First-principles data

formula & system & theory & remark & result \\
\hline
non-crystalline In–Ga–Zn oxide with [In]:[Ga]:[Zn] = 2:1:3 & O atom (bonded to 2 In and 2 Zn; 3.97 Å from the defect) at interstitial H (charge -1; as H on metal; nearest metals Zn at 1.6 Å, Zn at 1.7 Å, Ga at 2.5 Å, Zn at 2.5 Å and Ga at 3.0 Å) & HSE06 on r2SCAN geometries & such values missed their lab check; a learned potential made the glass; usually not the lowest form at this charge & quadrupole coupling C_Q of ¹⁷O 3.14 MHz \\
amorphous In-Ga-Zn oxide (In:Ga:Zn = 3:2:1) & O atom (bonded to 2 Ga and 1 Zn; 3.62 Å from the defect) at interstitial H (charge -1; as a hydroxyl; nearest metals Ga at 2.3 Å, Ga at 2.6 Å, Zn at 2.6 Å, Ga at 2.7 Å and In at 2.9 Å) & HSE06 on r2SCAN geometries & such values missed their lab check; a learned potential made the glass; it may ionize in a larger cell; metals trap two of the electrons, and in HSE06 such forms are almost never as stable as charge +1 & quadrupole coupling C_Q of ¹⁷O 5.47 MHz \\
a-InZnO (In:Zn = 1:1) & O atom (bonded to 2 In and 2 Zn; 3.07 Å from the defect) at an O vacancy holding two H (charge +2; as one H on metal and a hydroxyl; the missing O was bonded to 3 In and 1 Zn; nearest metals Zn at 1.8 Å, In at 2.2 Å, In at 2.3 Å, In at 2.8 Å and In at 3.0 Å) & HSE06 on r2SCAN geometries & such values missed their lab check; a learned potential made the glass & quadrupole coupling C_Q of ¹⁷O -3.92 MHz \\
melt-quenched amorphous InGaZnO₄ (quench rate 270 K/ps) & O atom (bonded to 1 In, 1 Ga and 1 Zn; 2.46 Å from the defect) at an O vacancy with one H 2.3 Å away (charge -1; as H on metal; the missing O was bonded to 2 In and 2 Zn; the metals nearest to the vacant site are Zn at 1.6 Å, In at 1.8 Å, Zn at 1.9 Å, In at 2.3 Å and Ga at 3.4 Å) & DFT (r2SCAN) & such values missed their lab check; a learned potential made the glass; it may ionize in a larger cell; metals trap two of the electrons, and in HSE06 such forms are almost never as stable as charge +1; the sign means little, as η is near 1 & quadrupole coupling C_Q of ¹⁷O 3.47 MHz; field-gradient asymmetry η 0.98 \\
amorphous In-Ga-Zn oxide (In:Ga:Zn = 1:3:6) & O atom (bonded to 3 Zn; 3.09 Å from the defect) at an O vacancy holding one H (charge +1; as H on metal; the missing O was bonded to 1 Ga and 3 Zn; nearest metals Zn at 1.8 Å, Zn at 1.8 Å, Zn at 2.7 Å, Zn at 2.9 Å and Ga at 2.9 Å) & LAK on r2SCAN geometries & such values missed their lab check; a learned potential made the glass; includes a lasting rearrangement of the glass & quadrupole coupling C_Q of ¹⁷O 5.14 MHz \\
a-InGaO (In:Ga = 1:2) & O atom (bonded to 3 Ga; 3.91 Å from the defect) at an O vacancy with one H 2.3 Å away (charge -1; as H on metal; the missing O was bonded to 1 In and 3 Ga; the metals nearest to the vacant site are Ga at 1.6 Å, Ga at 1.7 Å, Ga at 2.3 Å, In at 2.7 Å and Ga at 3.3 Å) & DFT (r2SCAN) & such values missed their lab check; a learned potential made the glass; metals trap two of the electrons, and in HSE06 such forms are almost never as stable as charge +1 & quadrupole coupling C_Q of ¹⁷O 5.59 MHz; field-gradient asymmetry η 0.53 \\
a-GaZnO (Ga:Zn = 1:5) & O atom (bonded to 1 Ga and 3 Zn at 1.84 to 2.32 Å), defect-free, melt-quenched sample 3 & HSE06 on r2SCAN geometries & such values missed their lab check; a learned potential made the glass & quadrupole coupling C_Q of ¹⁷O 4.40 MHz \\
non-crystalline In–Ga–Zn oxide with [In]:[Ga]:[Zn] = 3:1:2 & O atom (bonded to 3 Ga; 2.55 Å from the defect) at an O vacancy with one H 2.0 Å away (charge -1; as H on metal; the missing O was bonded to 3 In; the metals nearest to the vacant site are In at 1.7 Å, In at 1.7 Å, In at 2.2 Å, Ga at 3.6 Å and Ga at 3.6 Å) & DFT (r2SCAN) & such values missed their lab check; a learned potential made the glass; metals trap two of the electrons, and in HSE06 such forms are almost never as stable as charge +1 & quadrupole coupling C_Q of ¹⁷O 5.97 MHz; field-gradient asymmetry η 0.52 \\
a-GaZnO (Ga:Zn = 1:1) & O atom (bonded to 2 Ga and 1 Zn; 3.08 Å from the defect) at an O vacancy (charge +2; the missing O was bonded to 1 Ga and 2 Zn; nearest metals Ga at 2.3 Å, Zn at 2.4 Å, Zn at 2.9 Å, Ga at 2.9 Å and Ga at 3.1 Å) & HSE06 on r2SCAN geometries & such values missed their lab check; a learned potential made the glass & quadrupole coupling C_Q of ¹⁷O 6.53 MHz \\
a-GaZnO (Ga:Zn = 1:2) & O atom (bonded to 4 Zn; 3.53 Å from the defect) at an O vacancy holding two H (charge 0; as two H on metals; the missing O was bonded to 1 Ga and 3 Zn; nearest metals Ga at 1.7 Å, Zn at 2.2 Å, Zn at 2.4 Å, Zn at 2.5 Å and Zn at 3.3 Å) & DFT (r2SCAN) & such values missed their lab check; a learned potential made the glass; includes a lasting rearrangement of the glass & quadrupole coupling C_Q of ¹⁷O 3.08 MHz; field-gradient asymmetry η 0.35 \\
non-crystalline In–Ga–Zn oxide with [In]:[Ga]:[Zn] = 1:2:1 & O atom (bonded to 2 Ga and 1 Zn at 1.89 to 1.98 Å), defect-free, melt-quenched sample 8 & DFT (r2SCAN) & such values missed their lab check; a learned potential made the glass & quadrupole coupling C_Q of ¹⁷O 4.07 MHz; field-gradient asymmetry η 0.33 \\
non-crystalline In–Ga–Zn oxide with [In]:[Ga]:[Zn] = 1:1:2 & O atom (bonded to 3 In and 1 Zn; 2.57 Å from the defect) at an O vacancy (charge 0; the missing O was bonded to 1 In, 1 Ga and 2 Zn; nearest metals Ga at 1.6 Å, In at 1.6 Å, Zn at 2.7 Å, Zn at 2.9 Å and Ga at 3.1 Å) & DFT (r2SCAN) & such values missed their lab check; a learned potential made the glass & quadrupole coupling C_Q of ¹⁷O -2.04 MHz; field-gradient asymmetry η 0.81 \\
amorphous Ga-Zn oxide (Ga:Zn = 5:1) & O atom (bonded to 2 Ga and 1 Zn; 3.21 Å from the defect) at an O vacancy holding two H (charge 0; as two H on metals; the missing O was bonded to 3 Ga; nearest metals Ga at 1.9 Å, Ga at 2.1 Å, Ga at 2.6 Å, Ga at 3.0 Å and Ga at 3.4 Å) & LAK on r2SCAN geometries & such values missed their lab check; a learned potential made the glass & quadrupole coupling C_Q of ¹⁷O 4.89 MHz \\
non-crystalline In–Ga–Zn oxide with [In]:[Ga]:[Zn] = 4:1:1 & O atom (bonded to 2 In and 1 Zn; to 3 In and 1 Zn without the defect; 1.96 Å from the defect) at interstitial H (charge +1; as a hydroxyl; nearest metals Zn at 2.3 Å, Ga at 2.5 Å, In at 2.6 Å, In at 3.4 Å and In at 3.4 Å) & HSE06 on r2SCAN geometries & such values missed their lab check; a learned potential made the glass; includes a lasting rearrangement of the glass & quadrupole coupling C_Q of ¹⁷O 3.22 MHz \\
non-crystalline In–Ga–Zn oxide with [In]:[Ga]:[Zn] = 5:1:6 & O atom (bonded to 3 In and 1 Zn at 2.05 to 2.24 Å), defect-free, melt-quenched sample 6 & HSE06 on r2SCAN geometries & such values missed their lab check; a learned potential made the glass & quadrupole coupling C_Q of ¹⁷O 2.48 MHz \\
a-InZnO (In:Zn = 2:1) & O atom (bonded to 2 In and 2 Zn; 2.13 Å from the defect) at interstitial H (charge +1; as a hydroxyl; nearest metals Zn at 2.4 Å, In at 2.6 Å, Zn at 2.8 Å, In at 2.9 Å and In at 2.9 Å) & LAK on r2SCAN geometries & such values missed their lab check; a learned potential made the glass & quadrupole coupling C_Q of ¹⁷O 3.51 MHz \\